HLE16 run on Na₄Li₄HfZrO₈ [P-1, no. 2] (remark: doubtful) finished: electron band mass = 1.77 mₑ
r2SCAN+rVV10 run on Sn₃Br₄I₂ [P-3m1, no. 164], +1% (0001) biaxial strain finished: electron band mass = 0.56 mₑ
r2SCAN meta-GGA run on SnSi₃O₈ [C2, no. 5], +1.5% (001) biaxial strain finished: electron band mass = 0.74 mₑ
optB86b-vdW run on C₁₇H₂₂O₅S [P1, no. 1], at 6 GPa (remark: doubtful) finished: electron band mass = 8.89 mₑ
r2SCAN meta-GGA run on AuGaOS [P2₁/c, no. 14] finished: electron band mass = 0.69 mₑ
r2SCAN meta-GGA run on AgGa₄AlSe₈ [P-42m, no. 111], at the lattice parameters of AgIn₄AlSe₈ finished: electron band mass = 0.16 mₑ
r2SCAN+D4 run on In₂Ga₃P₅ [Imm2, no. 44] finished: electron band mass = 0.12 mₑ
rVV10 run on CH3SnNO [Pnma] finished: electron band mass = 1.25 mₑ
r2SCAN+D3(BJ) run on CuAsSeTe [R-3m, no. 166] finished: electron band mass = 0.11 mₑ
MS1 run on C8H8Br4 [P21/c] (remark: doubtful) finished: electron band mass = 2.39 mₑ
TASK run on GeBrF₃ [Cmc2₁, no. 36], at 3 GPa finished: electron band mass = 0.77 mₑ
HLE16 run on BaAl₂SnO₆ [R-3, no. 148] finished: electron band mass = 0.59 mₑ
revTPSS run on Kr [Fm-3m] finished: electron band mass = 0.53 mₑ; vs experimental value: Kr (solid, Fm-3m): electron mass = 0.5 m_e (from Wannier series of methyl iodide impurity, impurity absorption spectra)
r2SCAN meta-GGA run on Na₂SnSeTe [P2₁/m, no. 11] finished: electron band mass = 0.30 mₑ
WC run on Hg3SbI3 [Pm] finished: electron band mass = 0.06 mₑ
mTASK run on Cs₃MnO₄ [I-42m, no. 121], at the lattice parameters of Cs₃ReO₄ (remark: doubtful) finished: electron band mass = 6.51 mₑ
DFT-LDA run on Na5H4F [R-3m] finished: electron band mass = 0.49 mₑ
r2SCAN meta-GGA run on Li₂TlAsS₄ [I-42m, no. 121] (remark: doubtful: two programs disagree under PBEsol) finished: electron band mass = 0.99 mₑ
r2SCAN meta-GGA run on CdBiAsO5 [P-1], +3% biaxial strain in the (001) plane, other dimensions held finished: electron band mass = 1.12 mₑ
DFT-LDA run on BaSrCl₄ [P4/mmm, no. 123], +2.4% (110) biaxial strain finished: electron band mass = 0.43 mₑ
rVV10 run on C₂₆H₈F₄N₄S₂ [P2₁/c, no. 14], at 0.5 GPa (remark: doubtful: the gap is so narrow that the bands may be inverted) finished: electron band mass = 1.69 mₑ
TASK run on BaIn₂O₄ [I4/mmm, no. 139] finished: electron band mass = 0.35 mₑ
DFT (PBEsol) run on sodium lanthanum titanate [P4/mmm, no. 123] (remark: doubtful) finished: electron band mass = 0.60 mₑ
HLE16 run on Mg2ZnO3 [P21/m] finished: electron band mass = 0.44 mₑ